ZrGeSb(1 0 0) slab (P4/nmm), 9.5 Å thin film
functional: GGA-PBEsol
WF: 4.15 eV

GeBiSbTe4, neutral Ge vacancy in a sheet, cell size N_atoms = 28
functional: DFT-LDA
remark: doubtful
WF: 5.42 eV